When cubic ZnPtAgGa (space group F4̄3m) is calculated with rev-vdW-DF2, the formation energy is -0.13 eV/atom.

When trigonal WTiSSe₃ (space group P3m1) is calculated with rev-vdW-DF2, the formation energy is -0.86 eV/atom.

When Cd2SSe (space group Amm2) is calculated with rev-vdW-DF2, the formation energy is -0.43 eV/atom.

We ran PBEsol on rhombohedral Y₂Sc₂InN₅ (space group R3m) (remark: doubtful: it includes the strain energy of another functional's geometry) and found that its formation energy is -1.51 eV/atom.

We ran optB88-vdW on rhombohedral WSiC₂ (space group R3m) (remark: doubtful: it includes the strain energy of another functional's geometry) and found that its formation energy is 0.21 eV/atom.

We ran MACE-MPA-0 (machine-learned potential) on Mg5Zn2O7 (space group R-3m) and found that its formation energy is -2.43 eV/atom.

When rhombohedral TiNb₅N₆ (space group R32) is calculated with PET-MAD-S 1.6 (machine-learned potential), the formation energy is -1.45 eV/atom.

We ran PET-MAD-S 1.6 (machine-learned potential) on Sn2GeSi (space group Pmm2) and found that its formation energy is 0.12 eV/atom.

When orthorhombic HoTb₂Co₄Si₄ (space group Immm) is calculated with PBE, the formation energy is -0.65 eV/atom.

We ran PBE on monoclinic ordered Al₀.₅In₁.₅O₃ (space group Cm) (remark: doubtful: it includes the strain energy of another functional's geometry) and found that its formation energy is -1.76 eV/atom.

We ran BLYP on orthorhombic ordered Hf₀.₇₅Zr₀.₂₅O₂ (space group Amm2) and found that its formation energy is -3.73 eV/atom.

We ran rev-vdW-DF2 on hexagonal ordered W₀.₅Mo₀.₅STe (space group P6̄m2) and found that its formation energy is -0.46 eV/atom.

When Li2Ce (space group Fd-3m) is calculated with PBEsol, the formation energy is 0.31 eV/atom.

We ran PBEsol on rhombohedral Na₄HgSb₂ (space group R3̄m) and found that its formation energy is -0.34 eV/atom.

We ran PBE on hexagonal InP (indium(III) phosphide) (space group P6₃/mmc) and found that its formation energy is 0.07 eV/atom. In experiments on InP (F-43m), the formation enthalpy is -88.7 kJ/mol (298 K).

We ran PBEsol on trigonal NbW₂C₃ (space group P3m1) (P3m1 order with 17% unlike pairs) and found that its formation energy is 0.38 eV/atom.

When trigonal CsRbZrF₆ (space group P3̄m1) (P-3m1 order with 0% unlike pairs) is calculated with PET-MAD-S 1.6 (machine-learned potential), the formation energy is -3.71 eV/atom.

We ran optB88-vdW on rhombohedral AgLiNb₂O₆ (space group R3) and found that its formation energy is -2.38 eV/atom.

We ran MACE-MPA-0 (machine-learned potential) on orthorhombic ordered Nb₀.₅Ta₀.₅Al₂ (space group Imma) and found that its formation energy is -0.29 eV/atom.

We ran r2SCAN+D4 on monoclinic MgCd₂SeTe₂ (space group Cm) and found that its formation energy is -0.79 eV/atom.

We ran PBEsol on orthorhombic Na₂CrO₂ (space group Immm) and found that its formation energy is -1.48 eV/atom.

We ran MACE-MPA-0 (machine-learned potential) on monoclinic Ni₃Fe (space group C2/m) and found that its formation energy is -0.03 eV/atom.

We ran PBE on L12 LaTl₃ (space group Pm3̄m) and found that its formation energy is -0.34 eV/atom. Measurements on LaTl3 (Pm-3m) find a formation enthalpy of -0.468 eV/atom (AuCu3 type, 298 K, calorimetry).

We ran PBE on TaLiS2 (space group P63/mmc) and found that its formation energy is -1.12 eV/atom.

We ran rVV10 on orthorhombic ordered W₀.₅Mo₀.₅O₃ (space group Pmc2₁) and found that its formation energy is -2.18 eV/atom.

We ran PBE on tetragonal Li₃AuBr₄ (space group I4/mmm) and found that its formation energy is -1.17 eV/atom.

We ran PBE on monoclinic ordered GaP₀.₅As₀.₅ (space group Cm) and found that its formation energy is -0.38 eV/atom.

When trigonal ordered Cd₀.₇₅Zn₀.₂₅Se (space group P3m1) is calculated with PBE (remark: doubtful: it includes the strain energy of another functional's geometry), the formation energy is -0.62 eV/atom.

When monoclinic ZrTaC₂ (space group P2/m) is calculated with PBE+rVV10L (remark: doubtful: it includes the strain energy of another functional's geometry), the formation energy is -0.84 eV/atom.

When LiRu3S6 (space group P-3m1) is calculated with PBE+D3(BJ), the formation energy is -0.50 eV/atom.

When cubic cesium manganese trifluoride is calculated with PBEsol, the formation energy is -2.59 eV/atom.

We ran PBEsol on tetragonal RuAl₂ (space group I4/mmm) and found that its formation energy is -0.65 eV/atom.